formula, system, functional, ⁶⁹Ga nuclear quadrupole coupling eQV_zz/h [MHz], Voronoi spin population of the atom [electrons]
GaN, "complex of a Sc atom occupying a Ga lattice site and a Fe atom occupying a Ga lattice site, charge 0, spin 5/2, about C1 symmetry, nucleus: Ga with 4 N at 1.93 to 1.96 Å, 3.24 Å from the atom with the most spin", PBEsol on HSE06 geometries, 4.44, 0.015